Computed values

| formula | symmetry | method | result |
|---|---|---|---|
| hexagonal YNi₃Au₂ | P6/mmm, No. 191 | HISS | density of states N(E) averaged over approximately EF ± 0.2 eV 0.363 states/eV per atom |
| hexagonal Cu₃Sn | P6₃/mmc, No. 194 | r2SCAN | lowest ω_opt(Γ) (< 0 if imaginary) 85.55 cm⁻¹ |
| orthorhombic MoZrTa₂Si₂ | Fmm2, No. 42 | PET-MAD-S 1.6 (machine-learned potential) | volume per atom 16.3 Å3/atom |
| tetragonal LaSeBr | P4/nmm, No. 129 | r2SCAN+D3(BJ) | E_form -2.34 eV/atom |